Computed values

According to r²SCAN, SrSc2S4 [Pnma] (at 300 K) has a heat-carrier mean free path (median) of 25 nm, a median group velocity vg of the heat carriers of 3.0 km/s and a κ-weighted median phonon relaxation time of 6.8 ps.
At the r²SCAN level, KMgP [P4/nmm] (at a temperature of 600 K) shows a heat-carrier mean free path (median) of 9.8 nm, a median group velocity vg of the heat carriers of 2.9 km/s and a κ-weighted median phonon relaxation time of 3.0 ps.
At the r²SCAN+U level, Mg2SnVO6 [P1] (at 600 K) shows a heat-carrier mean free path (median) of 27 nm, a median group velocity vg of the heat carriers of 4.2 km/s and a κ-weighted median phonon relaxation time of 5.2 ps.
At the r²SCAN level, O9P2Ti2 [C2/m] (at a temperature of 300 K) shows a heat-carrier mean free path (median) of 18 nm, a median group velocity vg of the heat carriers of 3.7 km/s and a κ-weighted median phonon relaxation time of 4.8 ps.
At the r²SCAN level, FePSe [P21/c] (at a temperature of 600 K) shows a heat-carrier mean free path (median) of 38 nm, a median group velocity vg of the heat carriers of 3.8 km/s and a κ-weighted median phonon relaxation time of 9.3 ps.
At the r²SCAN level, Al4SiC4 [P63mc] (at 300 K) shows a heat-carrier mean free path (median) of 48 nm, a median group velocity vg of the heat carriers of 5.5 km/s and a κ-weighted median phonon relaxation time of 9.8 ps.
At the r²SCAN+U level, FeO4Y [I41/amd] (at a temperature of 600 K) shows a heat-carrier mean free path (median) of 9.2 nm, a median group velocity vg of the heat carriers of 3.1 km/s and a κ-weighted median phonon relaxation time of 2.6 ps.
At the r²SCAN level, yttrium carbodiimide (Y2(CN2)3) [C2/m] (at a temperature of 600 K) shows a heat-carrier mean free path (median) of 17 nm, a median group velocity vg of the heat carriers of 3.5 km/s and a κ-weighted median phonon relaxation time of 3.9 ps.
According to r²SCAN+rVV10, CaLa2Se4 [I-42d] (at 600 K) has a heat-carrier mean free path (median) of 7.0 nm, a median group velocity vg of the heat carriers of 2.1 km/s and a κ-weighted median phonon relaxation time of 2.5 ps.
According to r²SCAN+rVV10, WSeS [P-6m2] (at 600 K) has a heat-carrier mean free path (median) of 130 nm, a median group velocity vg of the heat carriers of 2.7 km/s and a κ-weighted median phonon relaxation time of 31 ps.
At the r²SCAN+U level, B2CoO6Si [R-3] (at a temperature of 600 K) shows a heat-carrier mean free path (median) of 17 nm, a median group velocity vg of the heat carriers of 4.9 km/s and a κ-weighted median phonon relaxation time of 3.2 ps.
At the r²SCAN level, ordered LiTa0.125Nb0.875O3 [R3] (at a temperature of 300 K) shows a heat-carrier mean free path (median) of 18 nm, a median group velocity vg of the heat carriers of 3.6 km/s and a κ-weighted median phonon relaxation time of 5.6 ps.